TiN(111) terminated by a full O layer occupying the next N lattice sites, with one O in three bearing H, reaction O-H* + TiCl4 → O-TiCl3* + HCl (first ligand exchange), lateral cell area of 0.93 nm²
functional: r²SCAN+rVV10
remark: a structure isn't fully relaxed
Bader partial charge of the reacting hydrogen atom at the transition state: 0.40 e
Bader partial charge of the reacting titanium atom at the transition state: 2.05 e
Bader partial charge of the reacting chlorine atom at the transition state: -0.42 e